Relaxed structures from a DFT study of Mo substituting for Al at the coincidence interface of RuAl(110) with Ta-terminated WC-type TaN(0001)

They can include metastable forms and reference structures, such as a clean host or a free molecule. Learned potentials proposed many of the starting structures, and made any amorphous part.

A periodic cell (Al71MoN60Ru72Ta80), relaxed in r2SCAN with the first 64 atoms held:
284
Lattice="5.9655 8.4365 0 -11.931 8.4365 0 0.6049 -0.4314 24.0188" pbc="T T T"
Ru -0.198 3.877 0.05
Ru 2.674 3.873 0.046
Ru -9.371 7.977 0.029
Ru 2.785 8.096 0.05
Ru 5.657 8.091 0.046
Ru -6.388 12.195 0.029
Ru -3.021 3.96 0.136
Ru -6.536 7.944 0.085
Ru -0.039 8.178 0.136
Ru -3.553 12.163 0.085
Al -7.869 5.762 0.229
Al -4.887 9.981 0.229
Al 1.196 1.733 0.281
Al -4.742 5.963 0.293
Al 4.179 5.951 0.281
Al -1.648 6.105 0.28
Al -1.759 10.181 0.293
Al 1.334 10.323 0.28
Al -1.744 1.773 0.514
Al 1.239 5.992 0.514
Al -7.832 10.123 0.498
Al -4.849 14.341 0.498
N -7.121 5.087 20.329
N -4.138 9.305 20.329
N 0.288 2.91 20.411
N 2.993 4.179 20.408
N -2.124 4.574 20.388
N 0.577 5.854 20.417
N -4.454 6.329 20.361
N -9.497 6.762 20.38
N 3.271 7.128 20.411
N -1.829 7.568 20.38
N -6.803 8.029 20.374
N 5.976 8.397 20.408
N 0.858 8.792 20.388
N -9.223 9.69 20.395
N 3.56 10.072 20.417
N -1.472 10.547 20.361
N -6.514 10.981 20.38
N 1.154 11.786 20.38
N -3.82 12.247 20.374
N -6.24 13.908 20.395
Ta -5.48 4.962 21.841
Ta -7.744 6.663 21.811
Ta -5.074 7.925 21.828
Ta -2.498 9.18 21.841
Ta -4.761 10.881 21.811
Ta -2.091 12.143 21.828
Ta -0.699 1.495 21.908
Ta 2.005 2.802 21.868
Ta -3.192 3.158 21.86
Ta -0.463 4.375 21.855
Ta 2.284 5.713 21.908
Ta -2.798 6.119 21.855
Ta 4.987 7.02 21.868
Ta -0.21 7.376 21.86
Ta -10.173 8.265 21.854
Ta 2.52 8.593 21.855
Ta -7.499 9.578 21.879
Ta 0.185 10.337 21.855
Ta -7.19 12.484 21.854
Ta -4.517 13.796 21.879
Ru -2.602 7.623 24.012
Ru 0.381 11.841 24.012
Al -4.741 3.881 2.287
Ru -6.288 5.933 2.273
Ru -3.244 5.974 2.312
Al -10.756 8.019 2.333
Al -4.776 8.024 2.267
Al -1.757 8.099 2.294
Ru -6.264 10.118 2.335
Ru -3.3 10.152 2.282
Ru -0.261 10.191 2.32
Al -7.771 12.236 2.332
Al -1.795 12.24 2.267
Ru -3.281 14.336 2.336
Ru -0.243 1.741 2.409
Al -1.72 3.862 2.393
Al 1.213 3.88 2.354
Ru -0.287 5.989 2.379
Ru 2.745 5.959 2.401
Al -7.818 8.031 2.36
Al 1.262 8.082 2.39
Al 4.195 8.101 2.356
Ru -9.307 10.163 2.39
Ru 2.694 10.209 2.385
Al -4.834 12.249 2.361
Ru -6.324 14.383 2.391
Al -7.75 5.935 4.449
Al -4.791 5.944 4.401
Ru -9.263 8.047 4.435
Ru -6.255 8.042 4.408
Ru -3.277 8.048 4.415
Al -4.766 10.151 4.447
Al -1.785 10.158 4.433
Ru -6.278 12.266 4.436
Ru -3.269 12.256 4.412
Ru -0.296 12.269 4.408
Al 1.189 1.743 4.538
Al -1.774 1.751 4.51
Ru 2.698 3.84 4.456
Ru -3.276 3.861 4.451
Ru -0.281 3.871 4.481
Al -1.785 5.964 4.479
Al 1.234 5.966 4.479
Al 4.173 5.959 4.538
Ru -0.283 8.062 4.457
Ru 2.7 8.084 4.478
Ru 5.675 8.063 4.461
Al -7.751 10.151 4.46
Al 1.199 10.181 4.505
Al -4.768 14.369 4.464
Al -4.78 3.821 6.542
Al -7.749 8.044 6.487
Al -4.778 8.046 6.524
Al -1.79 8.058 6.539
Al -4.769 12.265 6.49
Al -1.784 12.258 6.53
Ru -0.293 1.76 6.628
Al -1.787 3.838 6.574
Al 1.213 3.848 6.562
Ru -6.257 5.929 6.551
Ru -3.289 5.939 6.575
Ru -0.283 5.962 6.615
Ru 2.675 5.971 6.618
Al -10.723 8.073 6.554
Al 1.206 8.081 6.602
Al 4.181 8.077 6.572
Ru -3.289 10.143 6.558
Ru -0.304 10.149 6.595
Ru -9.214 10.176 6.578
Ru -6.261 10.157 6.561
Ru 2.696 10.19 6.631
Al -7.744 12.294 6.555
Ru -6.237 14.398 6.581
Ru -3.274 14.373 6.564
Ru -9.18 8.046 8.631
Ru -6.313 8.051 8.626
Al -1.858 10.153 8.644
Ru -6.21 12.281 8.631
Ru -3.333 12.268 8.626
Al 1.289 1.723 8.661
Ru -3.295 3.837 8.743
Ru -0.26 3.865 8.733
Ru 2.686 3.876 8.675
Al -7.758 5.902 8.672
Al -4.848 5.926 8.65
Mo -1.784 5.908 8.673
Al 4.246 5.973 8.66
Ru -3.287 8.016 8.681
Ru 2.714 8.092 8.732
Ru 5.679 8.094 8.673
Al -4.796 10.147 8.675
Al 1.188 10.137 8.749
Al -7.731 10.203 8.687
Ru -0.286 12.226 8.676
Al -4.746 14.418 8.688
Al -1.762 1.762 8.762
Al 1.237 5.998 8.768
Ru -0.325 8.055 8.751
Al -4.858 8.02 10.524
Al -10.685 8.097 10.531
Al -1.859 12.232 10.514
Al -7.706 12.319 10.53
Al -7.74 8.058 10.743
Al -4.757 12.278 10.742
Al -4.889 3.652 10.797
Al -1.765 3.858 10.771
Al 1.347 3.998 10.785
Al -1.906 7.869 10.811
Al 1.226 8.08 10.754
Al 4.319 8.218 10.772
Ru -0.037 1.861 10.908
Ru -3.553 5.842 10.925
Ru 2.945 6.076 10.919
Ru -0.569 10.053 10.921
Ru -6.379 5.862 10.995
Ru -0.217 5.947 11.025
Ru -3.401 10.08 10.983
Ru -9.144 10.197 10.992
Ru -6.269 10.202 10.982
Ru 2.755 10.17 11.036
Ru -6.161 14.418 10.992
Ru -3.281 14.414 10.981
Ta -0.804 1.47 13.209
Ta 1.923 2.69 13.213
Ta -3.095 3.265 13.214
Ta -0.411 4.426 13.21
Ta -5.362 4.969 13.229
Ta 2.181 5.687 13.215
Ta -2.685 6.224 13.214
Ta -7.788 6.587 13.183
Ta 4.904 6.911 13.21
Ta -0.11 7.481 13.213
Ta -5.11 7.891 13.156
Ta -10.248 8.251 13.153
Ta 2.571 8.644 13.209
Ta -2.373 9.19 13.225
Ta -7.544 9.559 13.178
Ta 0.298 10.438 13.209
Ta -4.803 10.805 13.18
Ta -2.126 12.11 13.151
Ta -7.264 12.47 13.152
Ta -4.561 13.779 13.177
N -6.835 8.013 14.64
N -4.126 9.298 14.649
N -9.256 9.667 14.65
N -6.55 10.938 14.639
N -3.852 12.231 14.638
N -6.274 13.885 14.648
N -3.568 15.156 14.639
N 0.26 2.881 14.681
N -4.737 3.388 14.712
N 2.963 4.168 14.654
N -2.07 4.628 14.693
N -7.109 5.08 14.65
N 0.556 5.869 14.686
N -4.416 6.339 14.659
N 3.243 7.1 14.681
N -1.754 7.607 14.712
N 5.944 8.388 14.652
N 0.913 8.846 14.694
N 3.538 10.088 14.685
N -1.432 10.558 14.658
Ta -0.707 1.501 16.099
Ta 1.98 2.774 16.089
Ta -3.071 3.216 16.103
Ta -0.4 4.461 16.102
Ta -5.444 4.925 16.089
Ta 2.276 5.719 16.1
Ta -2.762 6.183 16.096
Ta -7.837 6.609 16.066
Ta 4.963 6.993 16.088
Ta -0.088 7.434 16.103
Ta -5.144 7.881 16.057
Ta -10.244 8.265 16.064
Ta 2.583 8.679 16.102
Ta -2.461 9.144 16.088
Ta -7.548 9.545 16.07
Ta 0.221 10.4 16.095
Ta -4.854 10.827 16.065
Ta -2.162 12.099 16.056
Ta -7.261 12.483 16.064
Ta -4.565 13.763 16.07
N 0.294 2.91 17.542
N 2.985 4.185 17.534
N -2.084 4.612 17.539
N -7.142 5.061 17.505
N 0.597 5.867 17.544
N -4.457 6.329 17.517
N 3.277 7.128 17.542
N -1.78 7.579 17.532
N -6.839 8.017 17.506
N 5.968 8.403 17.533
N 0.899 8.831 17.539
N -4.159 9.279 17.505
N -9.237 9.676 17.522
N 3.58 10.085 17.544
N -1.475 10.547 17.516
N -6.552 10.956 17.511
N 1.203 11.797 17.533
N -3.856 12.236 17.506
N -6.255 13.894 17.522
N -3.57 15.174 17.511
Ta -7.832 6.616 18.94
Ta -5.145 7.881 18.943
Ta -4.849 10.834 18.94
Ta -2.162 12.099 18.943
Ta -0.701 1.505 18.997
Ta 1.992 2.781 18.977
Ta -3.088 3.194 18.978
Ta -0.405 4.459 18.983
Ta -5.451 4.919 18.955
Ta 2.282 5.724 18.997
Ta -2.78 6.162 18.967
Ta 4.975 6.999 18.976
Ta -0.106 7.412 18.978
Ta -10.229 8.283 18.964
Ta 2.577 8.678 18.983
Ta -2.469 9.137 18.954
Ta -7.535 9.562 18.968
Ta 0.203 10.38 18.967
Ta -7.246 12.501 18.964
Ta -4.552 13.78 18.968

A periodic cell (Al71MoN60Ru72Ta80), relaxed in r2SCAN with the first 64 atoms held:
284
Lattice="5.9655 8.4365 0 -11.931 8.4365 0 0.6049 -0.4314 24.0188" pbc="T T T"
Ru -0.198 3.877 0.05
Ru 2.674 3.873 0.046
Ru -9.371 7.977 0.029
Ru 2.785 8.096 0.05
Ru 5.657 8.091 0.046
Ru -6.388 12.195 0.029
Ru -3.021 3.96 0.136
Ru -6.536 7.944 0.085
Ru -0.039 8.178 0.136
Ru -3.553 12.163 0.085
Al -7.869 5.762 0.229
Al -4.887 9.981 0.229
Al 1.196 1.733 0.281
Al -4.742 5.963 0.293
Al 4.179 5.951 0.281
Al -1.648 6.105 0.28
Al -1.759 10.181 0.293
Al 1.334 10.323 0.28
Al -1.744 1.773 0.514
Al 1.239 5.992 0.514
Al -7.832 10.123 0.498
Al -4.849 14.341 0.498
N -7.121 5.087 20.329
N -4.138 9.305 20.329
N 0.288 2.91 20.411
N 2.993 4.179 20.408
N -2.124 4.574 20.388
N 0.577 5.854 20.417
N -4.454 6.329 20.361
N -9.497 6.762 20.38
N 3.271 7.128 20.411
N -1.829 7.568 20.38
N -6.803 8.029 20.374
N 5.976 8.397 20.408
N 0.858 8.792 20.388
N -9.223 9.69 20.395
N 3.56 10.072 20.417
N -1.472 10.547 20.361
N -6.514 10.981 20.38
N 1.154 11.786 20.38
N -3.82 12.247 20.374
N -6.24 13.908 20.395
Ta -5.48 4.962 21.841
Ta -7.744 6.663 21.811
Ta -5.074 7.925 21.828
Ta -2.498 9.18 21.841
Ta -4.761 10.881 21.811
Ta -2.091 12.143 21.828
Ta -0.699 1.495 21.908
Ta 2.005 2.802 21.868
Ta -3.192 3.158 21.86
Ta -0.463 4.375 21.855
Ta 2.284 5.713 21.908
Ta -2.798 6.119 21.855
Ta 4.987 7.02 21.868
Ta -0.21 7.376 21.86
Ta -10.173 8.265 21.854
Ta 2.52 8.593 21.855
Ta -7.499 9.578 21.879
Ta 0.185 10.337 21.855
Ta -7.19 12.484 21.854
Ta -4.517 13.796 21.879
Ru -2.602 7.623 24.012
Ru 0.381 11.841 24.012
Al -4.743 3.88 2.287
Ru -6.283 5.934 2.282
Ru -3.244 5.972 2.32
Al -10.756 8.018 2.334
Al -4.777 8.023 2.266
Al -1.758 8.097 2.288
Ru -6.263 10.117 2.336
Ru -3.3 10.15 2.282
Ru -0.267 10.19 2.31
Al -7.772 12.237 2.331
Al -1.795 12.241 2.267
Ru -3.281 14.334 2.336
Ru -0.245 1.738 2.403
Al -1.722 3.862 2.394
Al 1.211 3.878 2.356
Ru -0.289 5.986 2.385
Ru 2.739 5.958 2.41
Al -7.816 8.029 2.36
Al 1.262 8.079 2.39
Al 4.192 8.097 2.361
Ru -9.302 10.163 2.382
Ru 2.693 10.205 2.38
Al -4.834 12.248 2.361
Ru -6.326 14.382 2.391
Al -7.752 5.933 4.447
Al -4.765 5.942 4.434
Ru -9.26 8.04 4.434
Ru -6.251 8.037 4.409
Ru -3.272 8.053 4.411
Al -4.768 10.15 4.448
Al -1.784 10.162 4.432
Ru -6.28 12.263 4.436
Ru -3.272 12.255 4.41
Ru -0.296 12.276 4.407
Al -1.777 1.745 4.491
Al 1.216 1.738 4.506
Ru -3.278 3.842 4.452
Ru 2.697 3.846 4.456
Ru -0.283 3.85 4.481
Al -1.786 5.956 4.503
Al 1.206 5.962 4.515
Al 4.174 5.961 4.539
Ru -0.292 8.063 4.45
Ru 2.689 8.085 4.486
Ru 5.677 8.067 4.464
Al -7.752 10.147 4.462
Al 1.17 10.18 4.468
Al -4.772 14.368 4.463
Al -4.782 3.833 6.542
Ru -6.271 5.931 6.549
Al -7.753 8.048 6.488
Al -4.771 8.04 6.527
Al -4.769 12.265 6.49
Al -1.785 12.255 6.528
Ru -0.29 1.749 6.6
Al -1.791 3.865 6.578
Al 1.211 3.86 6.563
Ru -3.291 5.933 6.597
Ru -0.291 5.95 6.631
Ru 2.685 5.976 6.627
Al -1.784 8.042 6.553
Al -10.717 8.063 6.551
Al 1.183 8.063 6.604
Al 4.185 8.063 6.562
Ru -3.284 10.145 6.551
Ru -9.229 10.175 6.579
Ru -6.26 10.154 6.563
Ru -0.296 10.156 6.585
Ru 2.685 10.18 6.61
Al -7.745 12.289 6.556
Ru -6.235 14.399 6.588
Ru -3.274 14.369 6.562
Al -4.859 5.943 8.647
Ru -9.192 8.048 8.631
Ru -6.325 8.051 8.625
Al -1.854 10.134 8.643
Ru -6.207 12.266 8.631
Ru -3.331 12.254 8.624
Al 1.273 1.745 8.665
Mo -1.779 1.782 8.693
Ru -3.307 3.837 8.745
Ru -0.274 3.866 8.726
Ru 2.685 3.875 8.676
Al -7.762 5.901 8.672
Al 4.252 5.955 8.663
Ru -3.281 8.007 8.673
Ru -0.315 8.048 8.75
Ru 2.721 8.084 8.738
Ru 5.684 8.089 8.681
Al -4.78 10.12 8.674
Al -7.734 10.2 8.687
Ru -0.29 12.226 8.674
Al -4.734 14.395 8.688
Al -1.799 5.93 8.751
Al 1.216 5.99 8.763
Al 1.17 10.133 8.75
Al -4.847 8.015 10.515
Al -10.674 8.091 10.539
Al -1.86 12.23 10.514
Al -7.706 12.317 10.531
Al -7.744 8.058 10.743
Al -4.758 12.273 10.742
Al -4.895 3.653 10.8
Al -1.767 3.872 10.768
Al 1.334 3.991 10.777
Al -1.903 7.868 10.791
Al 1.208 8.08 10.758
Al 4.321 8.206 10.794
Ru -0.045 1.845 10.908
Ru -3.555 5.838 10.924
Ru 2.938 6.076 10.906
Ru -0.573 10.059 10.931
Ru -6.385 5.864 10.992
Ru -0.223 5.94 11.037
Ru -3.402 10.078 10.991
Ru -9.15 10.201 10.994
Ru -6.27 10.195 10.982
Ru 2.753 10.163 11.022
Ru -6.16 14.416 10.984
Ru -3.283 14.409 10.98
Ta -0.797 1.467 13.216
Ta 1.924 2.696 13.217
Ta -3.093 3.261 13.213
Ta -0.409 4.427 13.21
Ta -5.355 4.972 13.226
Ta 2.18 5.689 13.21
Ta -2.683 6.225 13.209
Ta -7.787 6.586 13.183
Ta 4.905 6.907 13.212
Ta -0.11 7.482 13.216
Ta -5.107 7.894 13.151
Ta -10.249 8.256 13.156
Ta 2.573 8.646 13.208
Ta -2.375 9.188 13.223
Ta -7.542 9.561 13.178
Ta 0.296 10.442 13.211
Ta -4.803 10.804 13.182
Ta -2.127 12.115 13.151
Ta -7.264 12.469 13.153
Ta -4.559 13.778 13.177
N -7.108 5.08 14.649
N -6.834 8.013 14.639
N -4.125 9.299 14.649
N -6.55 10.938 14.639
N -3.851 12.232 14.639
N -6.273 13.885 14.649
N -3.568 15.156 14.639
N 0.261 2.884 14.683
N -4.735 3.389 14.711
N 2.963 4.17 14.654
N -2.068 4.63 14.692
N 0.556 5.87 14.684
N -4.414 6.34 14.657
N 3.244 7.1 14.68
N -1.753 7.608 14.712
N 5.945 8.387 14.655
N 0.915 8.847 14.693
N -9.256 9.668 14.65
N 3.538 10.087 14.687
N -1.433 10.558 14.657
Ta -0.707 1.501 16.101
Ta 1.98 2.775 16.09
Ta -3.071 3.216 16.103
Ta -0.399 4.461 16.102
Ta -5.443 4.926 16.088
Ta 2.277 5.72 16.099
Ta -2.761 6.183 16.095
Ta -7.837 6.609 16.065
Ta 4.963 6.993 16.089
Ta -0.088 7.434 16.103
Ta -5.144 7.881 16.056
Ta -10.243 8.265 16.065
Ta 2.584 8.68 16.102
Ta -2.461 9.144 16.088
Ta -7.548 9.545 16.07
Ta 0.222 10.401 16.095
Ta -4.854 10.827 16.065
Ta -2.161 12.099 16.056
Ta -7.26 12.483 16.064
Ta -4.565 13.763 16.07
N 0.294 2.91 17.543
N 2.986 4.185 17.534
N -2.084 4.613 17.539
N -7.141 5.061 17.505
N 0.597 5.867 17.544
N -4.457 6.33 17.516
N 3.277 7.128 17.542
N -1.78 7.579 17.532
N -6.838 8.018 17.506
N 5.968 8.403 17.534
N 0.899 8.831 17.539
N -4.159 9.28 17.505
N -9.237 9.676 17.523
N 3.58 10.086 17.544
N -1.474 10.548 17.516
N -6.552 10.956 17.511
N 1.203 11.797 17.532
N -3.856 12.236 17.506
N -6.254 13.895 17.522
N -3.569 15.174 17.512
Ta -7.831 6.616 18.94
Ta -5.145 7.881 18.943
Ta -4.848 10.834 18.94
Ta -2.162 12.099 18.943
Ta -0.701 1.505 18.997
Ta 1.992 2.781 18.977
Ta -3.088 3.194 18.978
Ta -0.405 4.46 18.983
Ta -5.451 4.919 18.954
Ta 2.282 5.724 18.997
Ta -2.78 6.162 18.967
Ta 4.975 6.999 18.976
Ta -0.106 7.412 18.978
Ta -10.229 8.283 18.965
Ta 2.577 8.678 18.983
Ta -2.469 9.137 18.954
Ta -7.534 9.562 18.968
Ta 0.203 10.381 18.967
Ta -7.246 12.501 18.965
Ta -4.552 13.78 18.968

A periodic cell (Al71MoN60Ru72Ta80), relaxed in r2SCAN with the first 64 atoms held:
284
Lattice="5.9655 8.4365 0 -11.931 8.4365 0 0.6049 -0.4314 24.0188" pbc="T T T"
Ru -0.198 3.877 0.05
Ru 2.674 3.873 0.046
Ru -9.371 7.977 0.029
Ru 2.785 8.096 0.05
Ru 5.657 8.091 0.046
Ru -6.388 12.195 0.029
Ru -3.021 3.96 0.136
Ru -6.536 7.944 0.085
Ru -0.039 8.178 0.136
Ru -3.553 12.163 0.085
Al -7.869 5.762 0.229
Al -4.887 9.981 0.229
Al 1.196 1.733 0.281
Al -4.742 5.963 0.293
Al 4.179 5.951 0.281
Al -1.648 6.105 0.28
Al -1.759 10.181 0.293
Al 1.334 10.323 0.28
Al -1.744 1.773 0.514
Al 1.239 5.992 0.514
Al -7.832 10.123 0.498
Al -4.849 14.341 0.498
N -7.121 5.087 20.329
N -4.138 9.305 20.329
N 0.288 2.91 20.411
N 2.993 4.179 20.408
N -2.124 4.574 20.388
N 0.577 5.854 20.417
N -4.454 6.329 20.361
N -9.497 6.762 20.38
N 3.271 7.128 20.411
N -1.829 7.568 20.38
N -6.803 8.029 20.374
N 5.976 8.397 20.408
N 0.858 8.792 20.388
N -9.223 9.69 20.395
N 3.56 10.072 20.417
N -1.472 10.547 20.361
N -6.514 10.981 20.38
N 1.154 11.786 20.38
N -3.82 12.247 20.374
N -6.24 13.908 20.395
Ta -5.48 4.962 21.841
Ta -7.744 6.663 21.811
Ta -5.074 7.925 21.828
Ta -2.498 9.18 21.841
Ta -4.761 10.881 21.811
Ta -2.091 12.143 21.828
Ta -0.699 1.495 21.908
Ta 2.005 2.802 21.868
Ta -3.192 3.158 21.86
Ta -0.463 4.375 21.855
Ta 2.284 5.713 21.908
Ta -2.798 6.119 21.855
Ta 4.987 7.02 21.868
Ta -0.21 7.376 21.86
Ta -10.173 8.265 21.854
Ta 2.52 8.593 21.855
Ta -7.499 9.578 21.879
Ta 0.185 10.337 21.855
Ta -7.19 12.484 21.854
Ta -4.517 13.796 21.879
Ru -2.602 7.623 24.012
Ru 0.381 11.841 24.012
Al -4.737 3.882 2.287
Ru -6.28 5.934 2.275
Ru -3.234 5.975 2.308
Al -10.756 8.018 2.334
Al -4.774 8.024 2.27
Al -1.753 8.103 2.287
Ru -6.263 10.115 2.336
Ru -3.298 10.153 2.282
Ru -0.258 10.193 2.319
Al -7.774 12.233 2.332
Al -1.791 12.242 2.275
Ru -3.281 14.337 2.329
Ru -0.244 1.74 2.409
Al -1.717 3.863 2.387
Al 1.211 3.879 2.356
Ru -0.287 5.99 2.385
Ru 2.738 5.957 2.41
Al -7.815 8.032 2.369
Al 1.265 8.082 2.389
Al 4.191 8.098 2.353
Ru -9.308 10.163 2.39
Ru 2.695 10.207 2.384
Al -4.835 12.247 2.36
Ru -6.332 14.382 2.38
Ru -3.263 3.851 4.447
Al -7.746 5.933 4.424
Al -4.738 5.948 4.396
Ru -9.263 8.036 4.444
Ru -6.248 8.029 4.42
Ru -3.263 8.06 4.408
Al -4.766 10.152 4.45
Al -1.781 10.169 4.431
Ru -6.284 12.261 4.433
Ru -3.274 12.268 4.415
Ru -0.28 12.284 4.416
Al -4.798 14.37 4.425
Al -1.775 1.748 4.509
Al 1.195 1.74 4.538
Ru 2.693 3.845 4.46
Ru -0.285 3.861 4.479
Al -1.781 5.963 4.502
Al 1.208 5.965 4.513
Al 4.176 5.96 4.539
Ru -0.285 8.073 4.452
Ru 2.695 8.079 4.48
Ru 5.671 8.067 4.455
Al -7.752 10.148 4.461
Al 1.2 10.183 4.501
Al -4.749 3.817 6.543
Ru -6.257 5.925 6.547
Al -10.738 8.082 6.547
Al -7.75 8.065 6.485
Al -4.753 8.051 6.521
Al -1.785 12.238 6.506
Al -4.778 12.255 6.487
Ru -3.285 14.372 6.546
Ru -0.302 1.755 6.617
Al -1.791 3.858 6.602
Al 1.201 3.855 6.568
Ru -3.292 5.941 6.583
Ru -0.286 5.962 6.625
Ru 2.687 5.969 6.62
Al -1.783 8.048 6.551
Al 1.197 8.071 6.603
Al 4.188 8.068 6.569
Ru -6.258 10.148 6.571
Ru -9.222 10.172 6.59
Ru -3.28 10.154 6.558
Ru -0.293 10.162 6.594
Ru 2.702 10.175 6.622
Al -7.737 12.288 6.556
Ru -6.224 14.396 6.58
Mo -7.765 5.942 8.575
Ru -6.3 8.047 8.634
Ru -9.202 8.063 8.642
Al -1.848 10.129 8.646
Ru -6.197 12.274 8.635
Ru -3.326 12.267 8.627
Al 1.243 1.783 8.664
Ru -3.309 3.829 8.743
Ru -0.271 3.88 8.725
Ru 2.7 3.881 8.671
Al -4.808 5.918 8.654
Al -1.799 5.923 8.745
Al 4.252 5.969 8.661
Ru -3.284 8.012 8.675
Ru -0.319 8.049 8.744
Ru 2.726 8.083 8.727
Ru 5.686 8.101 8.674
Al -4.771 10.133 8.677
Al 1.204 10.12 8.749
Al -7.727 10.204 8.689
Ru -0.296 12.225 8.664
Al -4.766 14.417 8.697
Al -1.763 1.777 8.762
Al 1.222 5.994 8.763
Al -4.822 8.021 10.53
Al -10.705 8.107 10.548
Al -1.853 12.231 10.526
Al -7.702 12.315 10.531
Al -1.771 3.862 10.742
Al 1.219 8.074 10.744
Al -4.878 3.649 10.792
Al 1.337 3.999 10.767
Al -1.899 7.871 10.789
Al -7.739 8.061 10.757
Al 4.317 8.216 10.769
Al -4.762 12.277 10.752
Ru -0.044 1.865 10.92
Ru -3.556 5.838 10.938
Ru 2.949 6.073 10.917
Ru -0.562 10.059 10.925
Ru -6.374 5.867 10.97
Ru -0.23 5.945 11.043
Ru -3.395 10.092 10.987
Ru -9.144 10.198 10.985
Ru -6.262 10.193 10.976
Ru 2.755 10.161 11.045
Ru -6.155 14.417 10.998
Ru -3.283 14.417 10.97
Ta -0.805 1.467 13.214
Ta 1.919 2.691 13.208
Ta -3.092 3.265 13.212
Ta -0.413 4.424 13.205
Ta -5.356 4.968 13.229
Ta 2.178 5.686 13.21
Ta -2.684 6.226 13.212
Ta -7.786 6.585 13.188
Ta 4.903 6.911 13.212
Ta -0.109 7.484 13.211
Ta -5.114 7.892 13.155
Ta -10.247 8.251 13.159
Ta 2.571 8.642 13.208
Ta -2.372 9.192 13.222
Ta -7.542 9.559 13.179
Ta 0.298 10.442 13.21
Ta -4.806 10.803 13.183
Ta -2.127 12.119 13.152
Ta -7.265 12.47 13.153
Ta -4.562 13.778 13.184
N -6.836 8.012 14.641
N -4.126 9.298 14.649
N -9.257 9.667 14.649
N -6.551 10.938 14.64
N -3.853 12.231 14.64
N -6.274 13.885 14.65
N -3.567 15.157 14.641
N 0.259 2.882 14.68
N -4.735 3.39 14.711
N 2.962 4.168 14.652
N -2.069 4.629 14.693
N -7.108 5.079 14.651
N 0.555 5.869 14.684
N -4.415 6.339 14.658
N 3.243 7.1 14.681
N -1.752 7.609 14.711
N 5.945 8.387 14.655
N 0.914 8.847 14.692
N 3.538 10.087 14.686
N -1.432 10.559 14.656
Ta -0.707 1.501 16.1
Ta 1.979 2.775 16.088
Ta -3.071 3.216 16.103
Ta -0.4 4.461 16.101
Ta -5.444 4.926 16.089
Ta 2.276 5.719 16.099
Ta -2.761 6.183 16.096
Ta -7.837 6.609 16.067
Ta 4.962 6.993 16.089
Ta -0.089 7.434 16.102
Ta -5.144 7.881 16.057
Ta -10.244 8.265 16.066
Ta 2.583 8.679 16.102
Ta -2.461 9.145 16.087
Ta -7.548 9.545 16.071
Ta 0.221 10.401 16.095
Ta -4.854 10.827 16.066
Ta -2.162 12.099 16.057
Ta -7.262 12.483 16.064
Ta -4.565 13.763 16.072
N 0.294 2.91 17.542
N 2.985 4.185 17.533
N -2.084 4.613 17.539
N -7.142 5.061 17.506
N 0.597 5.867 17.543
N -4.457 6.329 17.517
N 3.276 7.128 17.542
N -1.78 7.579 17.532
N -6.839 8.018 17.507
N 5.968 8.403 17.534
N 0.899 8.831 17.538
N -4.159 9.28 17.505
N -9.238 9.677 17.522
N 3.579 10.085 17.544
N -1.475 10.548 17.516
N -6.553 10.956 17.511
N 1.203 11.797 17.533
N -3.856 12.235 17.507
N -6.255 13.894 17.522
N -3.57 15.174 17.512
Ta -7.831 6.616 18.941
Ta -5.145 7.881 18.943
Ta -4.849 10.834 18.94
Ta -2.162 12.099 18.943
Ta -0.701 1.505 18.997
Ta 1.991 2.781 18.976
Ta -3.088 3.194 18.978
Ta -0.405 4.459 18.983
Ta -5.451 4.919 18.955
Ta 2.281 5.724 18.996
Ta -2.78 6.162 18.967
Ta 4.974 6.999 18.977
Ta -0.106 7.412 18.978
Ta -10.229 8.283 18.965
Ta 2.577 8.677 18.983
Ta -2.469 9.137 18.954
Ta -7.535 9.562 18.968
Ta 0.203 10.38 18.967
Ta -7.246 12.501 18.965
Ta -4.552 13.78 18.969
